Simulation summary

| Formula | Space group | System | Theory | Density of states within about 0.2 eV of the Fermi energy [states/eV per atom] | Strain energy [meV/atom] | avg. in-plane stress (+ = tension) [GPa] |
|---|---|---|---|---|---|---|
| Ca2BiSb2 | Immm | biaxial ε∥ = +1.2%, (100) plane | PBEsol | 0.423 | 1.674 | 0.684 |